First-principles data

[r2SCAN with spin–orbit coupling] Rb2CrH5 (rubidium chromium hydride) (P4/mmm, #123): m_L(Cr) with spins along the c direction = -0.014 μB, orbital moment of Cr for a-axis magnetisation = -0.019 μB
[r2SCAN with spin–orbit coupling] YFe2Ga2B (yttrium iron gallium boride) (P4/mmm, #123): m_L(Fe) with spins along the c direction = 0.037 μB, m_orb(Fe) for M ∥ [110] = 0.050 μB